Calculated properties

When KCuCl2 (space group I-42d, No. 122) (+1.5% (001) biaxial strain, out-of-plane dimension fixed) is calculated with DFT (PBEsol), the calculated bandgap is 1.26 eV. We ran AM05 on Cs5AuCl4 (space group I4/mmm) and found that its calculated bandgap is 2.75 eV. When Ag4Al (space group Cmmm, No. 65) is calculated with DFT-LDA, the calculated bandgap is 0.00 eV. We ran r2SCAN meta-GGA on CoAg3C6As6 (space group P-31m, No. 162) and found that its calculated bandgap is 1.30 eV.